{"compound": "underdense amorphous InGaZnO₄ of density 5.53 g/cm³", "system": "O atom (bonded to 2 In and 1 Zn; 2.99 Å from the defect) at an O vacancy holding two H (charge 0; as two H on metals; the missing O was bonded to 1 In and 2 Ga; nearest metals Ga at 1.6 Å, In at 2.2 Å, Ga at 2.5 Å, Zn at 2.9 Å and Ga at 3.6 Å)", "method": "r2SCAN meta-GGA", "remark": "not checked against measurements; a learned potential made the glass; with the core hole its sign may differ", "initial-state O 1s binding-energy shift (relative to its element's mean in the defect-free film) [eV]": -0.19, "initial-state O 1s binding-energy shift (relative to the same atom without the defect) [eV]": -0.04}
{"compound": "amorphous In-Ga-Zn oxide (In:Ga:Zn = 3:2:1)", "system": "O atom (neighbours Ga at 1.84 Å (which has 4 O), Ga at 2.10 Å (5 O), In at 2.26 Å (5 O), In at 2.43 Å (6 O); 3.83 Å from the defect) at an O vacancy holding one H (charge +1; as H on metal; the missing O was bonded to 2 In and 1 Zn; nearest metals In at 1.9 Å, Zn at 2.3 Å, In at 2.6 Å, Ga at 2.9 Å and Ga at 3.3 Å)", "method": "r2SCAN meta-GGA", "remark": "not checked against measurements; a learned potential made the glass; includes a lasting rearrangement of the glass; without the cell's charged background, about 0.2 eV higher per unit of positive charge; with the core hole its sign may differ", "initial-state O 1s binding-energy shift (relative to its element's mean in the defect-free film) [eV]": 0.35, "initial-state O 1s binding-energy shift (relative to the same atom without the defect) [eV]": 0.83}